| Crystal | System | Theory | Remark | Result |
|---|---|---|---|---|
| non-crystalline Si2N2O with 1.7 NH2, 3.4 OH and 3.4 NH terminations per nm² | I atom (bonded to Hf; accepting an H bond from N; one of 3 alike) of intact adsorbed HfI4, coverage 0.85 × 10¹⁴ cm⁻² | r²SCAN on r²SCAN+rVV10 geometries | one small patch, and a learned potential made the glass; the surface is metastable, as it has a lower form; a bond of the surface opens | ground-state partial charge on I from Bader analysis -0.58 e; final-state partial charge on I from Bader analysis, including the charge of the core hole 0.08 e; number of electrons gained by the adsorbate on core-hole formation from Bader analysis, which overestimates the charge transfer 0.11; range (max − min) of I 3d5/2 shifts over like atoms in the initial-state approximation 0.09 eV |
| Si(100)-2×1 surface saturated with H–Si–Si–NH2 dimers, all oriented the same way within a row | I atom (bonded to Si) of intact adsorbed SiH2I2, coverage 0.85 × 10¹⁴ cm⁻² | r²SCAN on r²SCAN+rVV10 geometries | at best metastable, as a reacted form is lower | ground-state partial charge on I from Bader analysis -0.55 e; final-state partial charge on I from Bader analysis, including the charge of the core hole 0.10 e; number of electrons gained by the adsorbate on core-hole formation from Bader analysis, which overestimates the charge transfer 0.17 |
| monoclinic HfO2(-111) hydroxylated to 2.3 bridged and 2.3 terminal OH groups/nm² | I atom (in I3Si; bonded to Si; one of 2 alike) of reacted SiI4 (split into I3Si (on Hf and O) and I (on Hf)), coverage 0.76 × 10¹⁴ cm⁻² | r²SCAN on r²SCAN+rVV10 geometries | other products may be lower | ground-state partial charge on I from Bader analysis -0.48 e; final-state partial charge on I from Bader analysis, including the charge of the core hole 0.12 e; number of electrons gained by the adsorbate on core-hole formation from Bader analysis, which overestimates the charge transfer 0.15; range (max − min) of I 3d5/2 shifts over like atoms in the initial-state approximation 0.18 eV |